MnCo5MgO12 (P1) by HSE06 -> magnitude of the largest Mn magnetic moment within atomic spheres 2.61 μB, magnitude of the largest Co magnetic moment within atomic spheres 1.04 μB
BaCm(CO3)2F (R-3m) by r2SCAN -> average partial charge on barium by Bader partitioning 1.72 e, average QTAIM charge on Cm 2.27 e, average partial charge on carbon by Bader partitioning 2.37 e, average partial charge on oxygen by Bader partitioning -1.32 e, average partial charge on fluorine by Bader partitioning -0.82 e
NbCs3Te2S2 (Fmm2) by r²SCAN+rVV10 -> bandgap pressure coefficient αP -19.2 meV/GPa, calculated change in band gap per unit volumetric strain 0.28 eV, calculated hydrostatic deformation potential of the lowest direct gap (dE/d ln V) 0.04 eV, inverse volume compressibility 14.4 GPa
Zr3NiIrAuZn3 (P-6) by r2SCAN -> 4d orbital population per Zr atom (occupied states) 3.3, centre of gravity of the occupied Zr 4d states with respect to the Fermi energy -2.32 eV, 3d orbital population per Ni atom (occupied states) 8.9, centre of gravity of the occupied Ni 3d states with respect to the Fermi energy -2.10 eV, 5d orbital population per Ir atom (occupied states) 8.1, centre of gravity of the occupied Ir 5d states with respect to the Fermi energy -3.15 eV
Zn7Ag5Ca (Imm2) by r2SCAN -> (ρλ)_max (worst transport axis) 15.6 ×10⁻¹⁶ Ω m²
Co2PuSi2 (I4/mmm) by r2SCAN -> fraction of incident sunlight absorbed by an opaque specimen 45 %, luminous transmittance of a 10 nm thick film 27 %, spectral width of the hyperbolic regime 0.00 eV, average interband dielectric loss factor ε″ over the 800–2500 nm band 37
Th3CeN4 (Cmmm) by r2SCAN -> Fermi-level DOS projected onto Ce 5d orbitals (per eV per Ce atom) 0.46, Fermi-level DOS projected onto Ce 4f orbitals (per eV per Ce atom) 0.92, Fermi-level DOS projected onto Th 6d orbitals (per eV per Th atom) 0.44, Fermi-level DOS projected onto Th 5f orbitals (per eV per Th atom) 0.26, Fermi-level DOS projected onto N 2p orbitals (per eV per N atom) 0.054
Al22Mo5 (Fdd2) by r2SCAN -> elastic stiffness C11 306 GPa, elastic stiffness C12 70.9 GPa, elastic stiffness C13 70.4 GPa, elastic stiffness C22 233 GPa, elastic stiffness C23 67.1 GPa, elastic stiffness C33 251 GPa
SnCu2La (P6_3/mmc) by r2SCAN -> L* value 76, CIELAB red-green coordinate a* -1, CIELAB b* (+ yellow, − blue) 1, C*ab 2
Ca2Si5N8 (P2_1) by r2SCAN -> formation energy per atom -1.38 eV per atom
C4H4CuN4O6 (Pmna) by r²SCAN+rVV10 -> 3d orbital population per Cu atom (occupied states) 9.3, VBM-referenced center of mass of the occupied Cu 3d partial DOS -2.27 eV, 2p orbital population per C atom (occupied states) 2.4, VBM-referenced center of mass of the occupied C 2p partial DOS -5.42 eV, 2p orbital population per O atom (occupied states) 4.5, VBM-referenced center of mass of the occupied O 2p partial DOS -3.81 eV
AgNa2F4 (P2_1/c) by r2SCAN -> mean local plus induced spin moment per Ag atom 1 μB